Formula	Symmetry	System	Method	Result
MoSeTe	P63mc	-	TPSS	average electron effective mass 0.52 m0
Ni₂CoSi₆	I4/mmm, no. 139	(1 0 0) surface plane, 5.7 Å film	PBEsol	work function φ 5.0 eV
TaNbP2	Imm2	-	PBE	lattice constant a 3.340 Å; lattice constant b 3.344 Å; c lattice constant 34.28 Å
ZrAl₂O₅	Cmcm, no. 63	-	LDA	average electron effective mass 1.46 m0
Au4Ag	-	(001) film, about 7 Å thick ({110} on the underlying cubic axes), with Li for the outermost Au	PBE	average nearest-neighbor distance ⟨dNN⟩ 2.674 Å; thickness d from the bottommost to the topmost atom 5.258 Å; separation between a replacement atom and the closest atom in the rest of the thin film 2.629 Å
rhombohedral aluminum carbide	-	neutral point defect V_Al (site 1 of 2), 28-atom cell	PBEsol	mean radial shift ⟨Δr⟩ of the defect's first neighbours (negative if inward) 0.121 Å; greatest distance moved by any host atom 0.136 Å
TiVSi4	Amm2	-	MACE-MPA-0 (machine-learned potential)	cell volume per atom 13 Å^3/atom
MnTaGe₄	C2/m, no. 12	-	PBEsol	formation energy -0.1 eV per atom